DFT-r2SCAN predicts that C incorporated on the O sublattice in ordered Hf0.5Zr0.5O2 [Pc, No. 7] (at an O site coordinated by 2 Hf and 2 Zr (mean distance 2.19 Å), magnetic moment 0 μB in charge state +2 and 1 μB in charge state +1, metastable configuration in charge state +1) (remark: it has rearranged away from the named sites; one charge is never the lowest (negative U); the host also self-traps holes; such energies were too low in their lab check) has a vertical emission energy if radiative (hole capture at charge +1) of 2.56 eV.

DFT-r2SCAN predicts that Ir on In's site in bixbyite In2O3 [Ia-3] (on the In site with 6 O neighbours at a mean 2.18 Å, net spin 2 μB at charge +2 and 1 μB at charge +1) (remark: such energies were too low in their lab check) has a vertical emission energy if radiative (electron capture at charge +2) of 0.33 eV and a vertical photoionization energy (electron release from charge +1) of 1.57 eV.